Simulation summary

orthorhombic Ti4Nb3Pd (space group Pmmm), neutral Nb vacancy (site 2 of 2), 32 atoms per supercell, pure elements as reference by hybrid DFT (HSE06) (remark: doubtful: it includes the strain energy of another functional's geometry) -> formation energy 1.26 eV